Computed values

Calculations on a (11-20) slab of CoPtNi₃ (R3m, no. 160) (7.7 Å thick film) with r²SCAN yield an electronic DOS in a window of about ±0.2 eV centered on the Fermi energy of 1.026 states/eV per atom, a spin polarisation in the vicinity of the Fermi level of -67.89 % and a highest spin magnetic moment among all atomic sites of 2.047 μ_B.

Calculations on the (10-10) surface of MgY3N (R-3c) (7.9 Å film) with r²SCAN yield an electronic DOS in a window of about ±0.2 eV centered on the Fermi energy of 0.824 states/eV per atom.

Calculations on PdGaAl (I4mm, no. 107) with r2SCAN+D3(BJ)-ATM yield an electronic DOS in a window of about ±0.2 eV centered on the Fermi energy of 0.222 states/eV per atom and an average band velocity magnitude at EF of 10.63 10⁵ m/s.

With PBEsol+SOC, we obtain for the (010) surface of GdRu2B2 (Fddd) (4.4 Å film) an electronic DOS in a window of about ±0.2 eV centered on the Fermi energy of 0.768 states/eV per atom, a highest spin magnetic moment among all atomic sites of 6.737 μ_B and a maximum absolute local orbital moment of 0.073 μ_B.

With rVV10, we obtain for a 2D slab of Fe₂Ga₂S₅ (P-3m1, no. 164) (2-layer stack) (remark: not the ground state) an electronic DOS in a window of about ±0.2 eV centered on the Fermi energy of 0.840 states/eV per atom, a spin polarisation in the vicinity of the Fermi level of -63.11 % and a highest spin magnetic moment among all atomic sites of 3.209 μ_B.

With MVS, we obtain for a (100) surface slab of Pd₈SbTe₂ (ca. 7 Å thick, in the ordered crystal's own setting) an electronic DOS in a window of about ±0.2 eV centered on the Fermi energy of 0.334 states/eV per atom.

With r²SCAN, we obtain for the (100) surface of CaAu2Al (Pnma) (3.7 Å film) (remark: doubtful) an electronic DOS in a window of about ±0.2 eV centered on the Fermi energy of 0.551 states/eV per atom.

Calculations on PdGeSe4 (P2/m) with HSE06+D3(BJ) yield an electronic DOS in a window of about ±0.2 eV centered on the Fermi energy of 0.119 states/eV per atom.